PBEsol ΔSCF on r²SCAN+rVV10 geometries gives a surface Al atom (bonded to 4 O; 3.0 Å below the adsorbate-free surface's top heavy atom) beside reacted W(NtBu)2(NMe2)2 (turned into C12H31N4W (with H from the slab, on O)) on amorphous Al2O3 with 7.2 OH per nm² (coverage 0.45 per nm²) (remark: its lab check passed, but had no case like this; one small patch, and a learned potential made the glass; the surface is metastable, as it has a lower form; its calibration, in a metal, may not carry over; other products may be lower) a core-level Al 2p3/2 binding energy (from the vacuum level of the adsorbate-free surface, calibrated to one measured line) of 79.13 eV.